DFT results

r2SCAN predicts that Zn₂SnGeN₄ (I4̄, tetragonal) (under uniaxial strain of -0.5% in the [001] direction) has an average strain perpendicular to the loading direction of 0.191 %. HSE06 gives Zn₂Mg₂SeTe₃ (R3m, rhombohedral) (under uniaxial strain of +1% in the [112̄0] direction) an average strain perpendicular to the loading direction of -0.299 %. r²SCAN+D3(BJ) gives Mo₃SnS₇Te (P3m1, trigonal) (under uniaxial strain of +1% in the [11̄00] direction) an average strain perpendicular to the loading direction of -0.200 %. r2SCAN gives Ga₂BP₃ (P3m1, trigonal) (under uniaxial strain of +2.4% in the [0001] direction) an average strain perpendicular to the loading direction of -0.421 %. r2SCAN predicts that the magnesium hafnium titanium oxide Mg₂HfTiO₆ (R3, rhombohedral) (under uniaxial strain of -1.5% in the [0001] direction) has an average strain perpendicular to the loading direction of 0.353 %. HSE06 predicts that the beryllium cadmium telluride Be₄CdTe₅ (I4̄m2, tetragonal) (under uniaxial strain of -1.6% in the [001] direction) has an average strain perpendicular to the loading direction of 0.518 %. r2SCAN gives Mg₂SiO₄ (P3̄m1, trigonal) (under uniaxial strain of -1.2% in the [11̄00] direction) an average strain perpendicular to the loading direction of 0.315 %. r2SCAN predicts that MgIn2SnO6 (R3) (+0.5% uniaxial strain along [1-100]) has an average strain perpendicular to the loading direction of -0.161 %. r²SCAN+D3(BJ) gives α-SnO (P4/nmm, tetragonal) (under uniaxial strain of -3% in the [110] direction) an average strain perpendicular to the loading direction of 0.551 %. r2SCAN predicts that LiLuC2O6 (R-3) (+0.8% uniaxial strain along [0001]) has an average strain perpendicular to the loading direction of -0.121 %. r2SCAN predicts that SrCaZrPbO₆ (R3, rhombohedral) (under uniaxial strain of +0.8% in the [11̄00] direction) has an average strain perpendicular to the loading direction of -0.269 %. r2SCAN gives chalcopyrite MgSiP₂ (I4̄2d, tetragonal) (under uniaxial strain of -2.25% in the [001] direction) an average strain perpendicular to the loading direction of 0.822 %. HSE06 gives the tin mercury sulfide SnHgS₂ (P3m1, trigonal) (under uniaxial strain of +1.5% in the [112̄0] direction) an average strain perpendicular to the loading direction of -0.743 %. r2SCAN predicts that the tin lead silicide Sn₂PbSi (P6̄m2, hexagonal) (under uniaxial strain of -1% in the [0001] direction) has an average strain perpendicular to the loading direction of 0.257 %. HSE06 predicts that LiInTe2 (P-3m1) (-1.5% uniaxial strain along [11-20]) has an average strain perpendicular to the loading direction of 0.455 %. r2SCAN predicts that L10 AuCu (under uniaxial strain of -1% in the [110] direction) has an average strain perpendicular to the loading direction of 0.440 %. HSE06+D3 gives Mg₂H₂O₃ (P3̄m1, trigonal) (under uniaxial strain of -3% in the [112̄0] direction) an average strain perpendicular to the loading direction of 0.646 %. r2SCAN predicts that the nickel boride Ni₂B (I4/mcm, tetragonal) (under uniaxial strain of +2.4% in the [001] direction) has an average strain perpendicular to the loading direction of -0.628 %. r2SCAN predicts that In₃GaP₃Sb (R3m, rhombohedral) (under uniaxial strain of -1.5% in the [11̄00] direction) has an average strain perpendicular to the loading direction of 0.396 %. r²SCAN+D3(BJ) gives rhombohedral WS₂ (under uniaxial strain of -0.5% in the [112̄0] direction) an average strain perpendicular to the loading direction of 0.105 %. r2SCAN gives the strontium lead sulfide SrPb₃S₄ (R3̄m, rhombohedral) (under uniaxial strain of -0.5% in the [11̄00] direction) an average strain perpendicular to the loading direction of 0.155 %. r2SCAN gives Hf₆CNO (P312, trigonal) (under uniaxial strain of -1.5% in the [11̄00] direction) an average strain perpendicular to the loading direction of 0.387 %. r2SCAN gives the titanium platinum nickel germanide Ti₂PtNiGe₂ (R3m, rhombohedral) (under uniaxial strain of -1% in the [0001] direction) an average strain perpendicular to the loading direction of 0.270 %. r2SCAN gives scheelite-type YVO4 (I41/a) (-2% uniaxial strain along [001]) an average strain perpendicular to the loading direction of 0.557 %.